Computed values

Y6SbP4 (Cmcm) / r²SCAN+rVV10 / volume: 24.7 Å³/atom
CrAl3 (#221) / r²SCAN / volume: 14.8 Å³/atom
AuGeTe (#31) / the Boltzmann equation for a metal (on r²SCAN's electron-phonon coupling, with PBEsol's spin-orbit correction) / mean free path of electrons at 300 K in r2SCAN, with any correction for spin-orbit coupling: 6.6 nm / phonon-limited resistivity at 300 K in r2SCAN, with any correction for spin-orbit coupling: 41.49 μΩ cm / resistivity at 300 K of a square wire 8 nm wide in r2SCAN, with any correction for spin-orbit coupling: 33.3 μΩ cm / Drude lifetime of the electrons at 300 K in r2SCAN, with any correction for spin-orbit coupling: 9.5 fs / ratio of the highest to the lowest resistivity by direction: 23.38 / phonon-limited resistivity at 300 K along the best direction: 22.56 μΩ cm
InZr4Te8 (#166) / the Boltzmann equation for a metal (on r²SCAN's electron-phonon coupling, with PBEsol's spin-orbit correction) / mean free path of electrons at 300 K in r2SCAN, with any correction for spin-orbit coupling: 4.0 nm / phonon-limited resistivity at 300 K: 136.43 μΩ cm / resistivity at 300 K of a square wire 8 nm wide in r2SCAN, with any correction for spin-orbit coupling: 122.4 μΩ cm / Drude lifetime of the electrons at 300 K in r2SCAN, with any correction for spin-orbit coupling: 10.3 fs / ratio of the highest to the lowest resistivity by direction in r2SCAN, with any correction for spin-orbit coupling: 10.92 / phonon-limited resistivity at 300 K along the best direction in r2SCAN, with any correction for spin-orbit coupling: 95.12 μΩ cm
CaCo2Mn2O8 (#44) / r²SCAN+U / density: 4.57 g/cm³ / energy above competing phases: 133 meV/atom
anticotunnite Mg2Si / r²SCAN / phonon-limited resistivity at 300 K along the best direction in r2SCAN, with any correction for spin-orbit coupling: 48.52 μΩ cm
Ba3Nb2S7 (#139) / phonons alone in r²SCAN, at 300 K / mean free path of electrons at 300 K in r2SCAN, with any correction for spin-orbit coupling: 6.1 nm / phonon-limited resistivity at 300 K in r2SCAN, with any correction for spin-orbit coupling: 56.43 μΩ cm
Sc2ZnN (#63) / r²SCAN / spin polarisation of the current, negative for the minority spin: 0.00 % / lowest plasma frequency of any direction: 1.35 eV / highest plasma frequency of any direction: 4.28 eV / resistivity times mean free path: 21.1 10⁻¹⁶ Ω m² / resistivity times mean free path, along the best axis: 10.2 10⁻¹⁶ Ω m² / resistivity times mean free path, along the worst axis: 89.6 10⁻¹⁶ Ω m²